At the r2SCAN meta-GGA level, Au3Zn7 (C2/m) shows a number of electrons in occupied 5d states per Au atom of 9.8, an occupied Au 5d band centre relative to EF of -5.50 eV, a number of electrons in occupied 3d states per Zn atom of 10 and an occupied Zn 3d band centre relative to EF of -8.05 eV. According to r2SCAN meta-GGA, Ca4BiPO (I4mm) has a number of electrons in occupied 2p states per O atom of 5.4 and an occupied O 2p band centre relative to the VBM of -3.78 eV. At the r²SCAN+rVV10 level, Cs2AgGdCl6 (Fm-3m) shows a number of electrons in occupied 5p states per Cs atom of 6.0, an occupied Cs 5p band centre relative to the VBM of -7.11 eV, a number of electrons in occupied 4d states per Ag atom of 9.9, an occupied Ag 4d band centre relative to the VBM of -1.55 eV, a number of electrons in occupied 5d states per Gd atom of 1.7 and a number of electrons in occupied 4f states per Gd atom of 7.1. At the r2SCAN meta-GGA level, Fe4Co (I4/m) shows a number of electrons in occupied 3d states per Fe atom of 6.8, an occupied Fe 3d band centre relative to EF of -2.50 eV, a number of electrons in occupied 3d states per Co atom of 7.8 and an occupied Co 3d band centre relative to EF of -2.59 eV. At the r2SCAN meta-GGA level, La2NiIr4Sn3 (P-4m2) shows a number of electrons in occupied 5d states per La atom of 2.1, an occupied La 5d band centre relative to EF of -2.62 eV, a number of electrons in occupied 4f states per La atom of 0.2, an occupied La 4f band centre relative to EF of -1.84 eV, a number of electrons in occupied 3d states per Ni atom of 8.8 and an occupied Ni 3d band centre relative to EF of -1.63 eV. According to r2SCAN meta-GGA, Y5CS5 (C2/m) has a number of electrons in occupied 4d states per Y atom of 1.9, a number of electrons in occupied 2p states per C atom of 3.4, an occupied C 2p band centre relative to EF of -2.15 eV, a number of electrons in occupied 3p states per S atom of 4.7 and an occupied S 3p band centre relative to EF of -4.34 eV. According to r2SCAN meta-GGA, KSr2OsO5 (Immm) has a number of electrons in occupied 3p states per K atom of 6.0, an occupied K 3p band centre relative to the VBM of -13.28 eV, a number of electrons in occupied 5d states per Os atom of 5.3, an occupied Os 5d band centre relative to the VBM of -4.22 eV, a number of electrons in occupied 2p states per O atom of 5.1 and an occupied O 2p band centre relative to the VBM of -3.08 eV. At the r²SCAN+rVV10 level, C5H12ClNO (P2_1/c) shows a number of electrons in occupied 2p states per N atom of 3.9, an occupied N 2p band centre relative to the VBM of -4.07 eV, a number of electrons in occupied 3p states per Cl atom of 5.2 and an occupied Cl 3p band centre relative to the VBM of -2.29 eV. At the r²SCAN+rVV10 level, KCeAuS3 (Cmcm) shows a number of electrons in occupied 3p states per K atom of 6.0, an occupied K 3p band centre relative to the VBM of -13.19 eV, a number of electrons in occupied 5d states per Ce atom of 2.2, a number of electrons in occupied 4f states per Ce atom of 1.1, an occupied Ce 4f band centre relative to the VBM of -0.77 eV and a number of electrons in occupied 5d states per Au atom of 9.5. According to r²SCAN+rVV10, K3Tl2S4 (C2/c) has a number of electrons in occupied 3p states per K atom of 6.0, an occupied K 3p band centre relative to EF of -14.61 eV, a number of electrons in occupied 6s states per Tl atom of 1.3, an occupied Tl 6s band centre relative to EF of -6.83 eV, a number of electrons in occupied 6p states per Tl atom of 1.4 and a number of electrons in occupied 3p states per S atom of 4.9. According to r2SCAN meta-GGA, Ca2IrSi2 (P4/mbm) has a number of electrons in occupied 5d states per Ir atom of 8.3, an occupied Ir 5d band centre relative to EF of -2.41 eV, a number of electrons in occupied 3p states per Si atom of 3.4 and an occupied Si 3p band centre relative to EF of -2.59 eV. At the r2SCAN meta-GGA level, Ta2Pd (P4/nmm) shows a number of electrons in occupied 5d states per Ta atom of 4.0, an occupied Ta 5d band centre relative to EF of -2.12 eV, a number of electrons in occupied 4d states per Pd atom of 9.2 and an occupied Pd 4d band centre relative to EF of -3.67 eV. At the r2SCAN meta-GGA level, ScNiIrSi2 (I-4m2) shows a number of electrons in occupied 3p states per Si atom of 3.1 and an occupied Si 3p band centre relative to EF of -4.49 eV. According to r2SCAN meta-GGA, Ba2LuRuO6 (Fm-3m) has a number of electrons in occupied 4d states per Ru atom of 5.6, an occupied Ru 4d band centre relative to the VBM of -4.19 eV, a number of electrons in occupied 2p states per O atom of 5.0 and an occupied O 2p band centre relative to the VBM of -2.61 eV. According to r²SCAN+rVV10, Cs2LiEuCl6 (Fm-3m) has a number of electrons in occupied 5p states per Cs atom of 6.0, an occupied Cs 5p band centre relative to the VBM of -5.93 eV, a number of electrons in occupied 5d states per Eu atom of 1.8, a number of electrons in occupied 4f states per Eu atom of 6.3, an occupied Eu 4f band centre relative to the VBM of -1.00 eV and a number of electrons in occupied 3p states per Cl atom of 5.6. At the r²SCAN+rVV10 level, SrGa2Sb2 (R-3m) shows a number of electrons in occupied 4s states per Ga atom of 1.1, an occupied Ga 4s band centre relative to EF of -7.37 eV, a number of electrons in occupied 4p states per Ga atom of 2.0, a number of electrons in occupied 5s states per Sb atom of 1.5, an occupied Sb 5s band centre relative to EF of -10.03 eV and a number of electrons in occupied 5p states per Sb atom of 3.9. At the r2SCAN meta-GGA level, LaPd3Ga9 (C2/m) shows a number of electrons in occupied 4s states per Ga atom of 1.1, an occupied Ga 4s band centre relative to EF of -6.50 eV, a number of electrons in occupied 4p states per Ga atom of 2.0 and an occupied Ga 4p band centre relative to EF of -4.19 eV. According to r2SCAN meta-GGA, Mg6Ga5Sn (Immm) has a number of electrons in occupied 5p states per Sn atom of 3.3 and an occupied Sn 5p band centre relative to EF of -3.28 eV. According to r2SCAN meta-GGA, La2PdPt3As4 (P-4m2) has a number of electrons in occupied 5d states per La atom of 2.1, an occupied La 5d band centre relative to EF of -3.05 eV, a number of electrons in occupied 4f states per La atom of 0.2, an occupied La 4f band centre relative to EF of -2.03 eV, a number of electrons in occupied 4d states per Pd atom of 9.2 and an occupied Pd 4d band centre relative to EF of -3.22 eV. According to r²SCAN+U, Cs2NaUCl6 (Fm-3m) has a number of electrons in occupied 5p states per Cs atom of 6.0, an occupied Cs 5p band centre relative to the VBM of -9.32 eV, a number of electrons in occupied 6d states per U atom of 1.7, a number of electrons in occupied 5f states per U atom of 3.3, an occupied U 5f band centre relative to the VBM of -0.13 eV and a number of electrons in occupied 3p states per Cl atom of 5.6. According to r2SCAN meta-GGA, ScRhGaAl4 (P4/mmm) has a number of electrons in occupied 4p states per Ga atom of 2.4, an occupied Ga 4p band centre relative to EF of -3.49 eV, a number of electrons in occupied 3p states per Al atom of 2.0 and an occupied Al 3p band centre relative to EF of -3.86 eV. At the r2SCAN meta-GGA level, Y2CuIn3 (Cm) shows a number of electrons in occupied 5p states per In atom of 2.4 and an occupied In 5p band centre relative to EF of -2.60 eV. At the r²SCAN+rVV10 level, KTl2VO4 (Pmn21) shows a number of electrons in occupied 3d states per V atom of 3.0, an occupied V 3d band centre relative to the VBM of -3.64 eV, a number of electrons in occupied 2p states per O atom of 4.9 and an occupied O 2p band centre relative to the VBM of -2.71 eV. At the r2SCAN meta-GGA level, ZrTiSbAs (P63mc) shows a number of electrons in occupied 4d states per Zr atom of 3.2, an occupied Zr 4d band centre relative to EF of -2.67 eV, a number of electrons in occupied 3d states per Ti atom of 3.0, an occupied Ti 3d band centre relative to EF of -2.17 eV, a number of electrons in occupied 5s states per Sb atom of 1.6 and an occupied Sb 5s band centre relative to EF of -9.77 eV. At the r2SCAN meta-GGA level, MgAg2Zn2 (C2/m) shows a number of electrons in occupied 4d states per Ag atom of 9.9, an occupied Ag 4d band centre relative to EF of -5.52 eV, a number of electrons in occupied 3d states per Zn atom of 10 and an occupied Zn 3d band centre relative to EF of -7.82 eV. At the r²SCAN+U level, CaMnCmTiO6 (Pc) shows a number of electrons in occupied 3d states per Ti atom of 1.9, an occupied Ti 3d band centre relative to the VBM of -4.56 eV, a number of electrons in occupied 2p states per O atom of 5.0 and an occupied O 2p band centre relative to the VBM of -3.69 eV. At the r2SCAN meta-GGA level, Sc2Ti4Ga3N3 (C2/c) shows a number of electrons in occupied 3d states per Sc atom of 1.7, an occupied Sc 3d band centre relative to EF of -2.71 eV, a number of electrons in occupied 3d states per Ti atom of 2.7, an occupied Ti 3d band centre relative to EF of -2.68 eV, a number of electrons in occupied 4s states per Ga atom of 1.1 and an occupied Ga 4s band centre relative to EF of -6.80 eV. According to r2SCAN meta-GGA, PtCu5Zn4 (C2/m) has a number of electrons in occupied 5d states per Pt atom of 9.3, an occupied Pt 5d band centre relative to EF of -3.68 eV, a number of electrons in occupied 3d states per Cu atom of 9.8, an occupied Cu 3d band centre relative to EF of -3.26 eV, a number of electrons in occupied 3d states per Zn atom of 10 and an occupied Zn 3d band centre relative to EF of -7.76 eV. At the r²SCAN+rVV10 level, C8H6ClN3O2S4 (P-1) shows a number of electrons in occupied 2p states per N atom of 3.4, an occupied N 2p band centre relative to the VBM of -4.03 eV, a number of electrons in occupied 3p states per S atom of 3.4, an occupied S 3p band centre relative to the VBM of -4.01 eV, a number of electrons in occupied 3p states per Cl atom of 5.0 and an occupied Cl 3p band centre relative to the VBM of -3.60 eV. At the r2SCAN meta-GGA level, α-La2W2O9 shows a number of electrons in occupied 2p states per O atom of 4.8 and an occupied O 2p band centre relative to the VBM of -2.27 eV. According to r2SCAN meta-GGA, HfCu2Ga2 (P4/nmm) has a number of electrons in occupied 5d states per Hf atom of 3.0, an occupied Hf 5d band centre relative to EF of -2.21 eV, a number of electrons in occupied 3d states per Cu atom of 9.7, an occupied Cu 3d band centre relative to EF of -3.65 eV, a number of electrons in occupied 4s states per Ga atom of 1.1 and an occupied Ga 4s band centre relative to EF of -7.17 eV. According to r²SCAN+rVV10, Ba2RhCuSb2 (P-6m2) has a number of electrons in occupied 5s states per Sb atom of 1.7, an occupied Sb 5s band centre relative to EF of -9.24 eV, a number of electrons in occupied 5p states per Sb atom of 4.3 and an occupied Sb 5p band centre relative to EF of -2.44 eV.